Within DFT-PBEsol, Al1 In1 La1 Sr1 (P4mm, tetragonal) is found to have a lowest optical phonon at the zone centre (negative if imaginary) of 84.07 cm⁻¹.
spinel MgV2O4 (Fd-3m) (+3% biaxial strain in the (001) plane) was studied in MACE-MPA-0 (machine-learned potential) (remark: not the ground state), where its lowest optical phonon at the zone centre (negative if imaginary) equals 65.77 cm⁻¹.
Within hybrid DFT (HSE06), Ag1 Al1 Sc1 Zn1 (F-43m, cubic) (+3% biaxial strain in the (001) plane) is found to have a lowest optical phonon at the zone centre (negative if imaginary) of 115.5 cm⁻¹.
Within DFT-PBEsol, Na1 Nb1 S2 (P-6m2, hexagonal) is found to have a lowest optical phonon at the zone centre (negative if imaginary) of 139.7 cm⁻¹, a mean lattice thermal conductivity at 300 K of 14.73 W/(m K), a lattice thermal conductivity across the c axis at 300 K of 19.69 W/(m K), a lattice thermal conductivity along the c axis at 300 K of 4.828 W/(m K) and a mean lattice thermal conductivity at 300 K with a single isotope of each element of 14.80 W/(m K).
Ir1 Pt1 Si2 (Pmc21, orthorhombic) was studied in PET-OMat-S (machine-learned potential), where its lowest optical phonon at the zone centre (negative if imaginary) equals 51.02 cm⁻¹.
Within r2SCAN+rVV10, Hf1 S3 Se1 Ta1 (P3m1, trigonal) is found to have a lowest optical phonon at the zone centre (negative if imaginary) of 24.42 cm⁻¹.
Within DFT (r2SCAN), stannite Cu2CdSiTe4 (I-42m) (-3% uniaxial strain along [100]) is found to have a lowest optical phonon at the zone centre (negative if imaginary) of 43.55 cm⁻¹.
Ag1 K1 O2 (Pmmm, orthorhombic) was studied in SevenNet-l3i5+D3(BJ) (machine-learned potential), where its lowest optical phonon at the zone centre (negative if imaginary) equals 77.13 cm⁻¹.
Within rVV10, Br6 Mo1 (R-3, rhombohedral) (at 8 GPa) is found to have a lowest optical phonon at the zone centre (negative if imaginary) of 73.22 cm⁻¹.
Within HSE06+D3, I6 Pd1 Se2 (P-1, triclinic) (at 4 GPa) is found to have a lowest optical phonon at the zone centre (negative if imaginary) of 23.94 cm⁻¹.
Sc2InN3 (P-3m1) (-0.5% uniaxial strain along [0001]) was studied in DFT (r2SCAN), where its lowest optical phonon at the zone centre (negative if imaginary) equals 126.2 cm⁻¹, its mean lattice thermal conductivity at 300 K equals 14.48 W/(m K), its lattice thermal conductivity across the c axis at 300 K equals 16.03 W/(m K), its lattice thermal conductivity along the c axis at 300 K equals 11.39 W/(m K) and its mean lattice thermal conductivity at 300 K with a single isotope of each element equals 14.50 W/(m K).
Within PET-OMat-S (machine-learned potential), Ba1 Na1 P1 (P4/nmm, tetragonal) is found to have a lowest optical phonon at the zone centre (negative if imaginary) of 68.95 cm⁻¹, a mean lattice thermal conductivity at 300 K of 1.680 W/(m K), a lattice thermal conductivity across the c axis at 300 K of 1.898 W/(m K), a lattice thermal conductivity along the c axis at 300 K of 1.243 W/(m K) and a mean lattice thermal conductivity at 300 K with a single isotope of each element of 1.683 W/(m K).
In2 N5 Sc2 Y1 (Cm, monoclinic) (+4.5% biaxial strain in the (001) plane) was studied in DFT (r2SCAN), where its lowest optical phonon at the zone centre (negative if imaginary) equals 79.67 cm⁻¹, its mean electronic relative permittivity equals 8.564 and its long-wavelength refractive index (mean over directions) equals 2.926.
Within PET-OMat-S (machine-learned potential), Al2 Cu1 Rh1 (Fm-3m, cubic) is found to have a lowest optical phonon at the zone centre (negative if imaginary) of 129.1 cm⁻¹.
Ga1 La1 Pd1 Sn1 (R3m, rhombohedral) was studied in DFT-PBEsol, where its lowest optical phonon at the zone centre (negative if imaginary) equals 92.74 cm⁻¹, its resistivity from phonons at 300 K (in the basal plane) equals 28.47 μΩ cm, its resistivity from phonons at 300 K (along c) equals 44.08 μΩ cm, its electron-phonon coupling constant λ equals 0.438 and its electrons' mean free path at 300 K equals 5.536 nm.
Within DFT-PBEsol, Al1 Ta8 (I4/mmm, tetragonal) is found to have a lowest optical phonon at the zone centre (negative if imaginary) of 62.68 cm⁻¹.
Within DFT-PBEsol, corderoite (Hg3S2Cl2) (I213, cubic) is found to have a lowest optical phonon at the zone centre (negative if imaginary) of 23.37 cm⁻¹, a mean lattice thermal conductivity at 300 K of 0.451 W/(m K) and a mean lattice thermal conductivity at 300 K with a single isotope of each element of 0.451 W/(m K).
Within hybrid DFT (HSE06), Y3S2 (R-3m) is found to have a lowest optical phonon at the zone centre (negative if imaginary) of 98.62 cm⁻¹.
O6 Ru1 Sr1 Te1 (P312, trigonal) (-2.4% uniaxial strain along [0001]) was studied in DFT-PBEsol, where its lowest optical phonon at the zone centre (negative if imaginary) equals 133.6 cm⁻¹.
Ba4SiGeS4Se4 (Pm) (-0.75% uniaxial strain along [010]) was studied in DFT-PBEsol, where its lowest optical phonon at the zone centre (negative if imaginary) equals 47.71 cm⁻¹, its mean electronic relative permittivity equals 5.660 and its long-wavelength refractive index (mean over directions) equals 2.379.
Ag1 Cu1 Hg1 S4 Sn1 (I-4, tetragonal) (+1% biaxial strain in the (100) plane) was studied in DFT-PBEsol, where its lowest optical phonon at the zone centre (negative if imaginary) equals 34.15 cm⁻¹.
Within DFT-PBEsol, C1 Ga1 Mo2 (R3m, rhombohedral) is found to have a lowest optical phonon at the zone centre (negative if imaginary) of 117.7 cm⁻¹, a resistivity from phonons at 300 K (in the basal plane) of 13.31 μΩ cm, a resistivity from phonons at 300 K (along c) of 38.45 μΩ cm, an electron-phonon coupling constant λ of 0.384 and an electrons' mean free path at 300 K of 6.720 nm.
Hf1 Mo1 S8 Sn2 (C2/m, monoclinic) (+0.75% biaxial strain in the (010) plane) was studied in DFT (r2SCAN), where its lowest optical phonon at the zone centre (negative if imaginary) equals -91.78 cm⁻¹.
Within GAM, Ni2 Si2 Zr1 (I4/mmm, tetragonal) (-2.25% biaxial strain in the (110) plane, other dimensions held) is found to have a lowest optical phonon at the zone centre (negative if imaginary) of 236.4 cm⁻¹.
Al2PSb (Pmc21) (+1.2% uniaxial strain along [001]) was studied in DFT-PBEsol, where its lowest optical phonon at the zone centre (negative if imaginary) equals 51.30 cm⁻¹.
ordered Cd0.6Zn0.4Se0.4Te0.6 (Imm2, orthorhombic) was studied in PET-OMat-S (machine-learned potential), where its lowest optical phonon at the zone centre (negative if imaginary) equals 30.32 cm⁻¹.
ordered Ge0.5SiSn0.5PbC2 (P1, triclinic) (+0.5% uniaxial strain along [001]) was studied in DFT (r2SCAN), where its lowest optical phonon at the zone centre (negative if imaginary) equals 88.79 cm⁻¹.
GePdNi2Si2 (P4mm) was studied in MACE-MPA-0 (machine-learned potential), where its lowest optical phonon at the zone centre (negative if imaginary) equals 79.71 cm⁻¹.
ordered Cd0.25Zn0.75S0.75Te0.25 (P3m1, trigonal) (+1.5% uniaxial strain along [1-100]) was studied in Stillinger-Weber (force field), where its lowest optical phonon at the zone centre (negative if imaginary) equals 57.10 cm⁻¹.
Au1 Cu1 Ge1 Hg1 S4 (I-4, tetragonal) (on the lattice of AuCuHgSiS4) was studied in DFT (r2SCAN), where its lowest optical phonon at the zone centre (negative if imaginary) equals -26.11 cm⁻¹.
Within DFT-PBEsol, O6 Sn2 Ti1 (P-31m, trigonal) is found to have a lowest optical phonon at the zone centre (negative if imaginary) of 77.30 cm⁻¹, a mean electronic relative permittivity of 5.965, a long-wavelength refractive index (mean over directions) of 2.442 and a birefringence (extraordinary less ordinary index) of 0.001.
Within PET-OMat-S+D3(BJ) (machine-learned potential), V2O5 (P-1) (+2% uniaxial strain along [100], other dimensions held) is found to have a lowest optical phonon at the zone centre (negative if imaginary) of 71.00 cm⁻¹.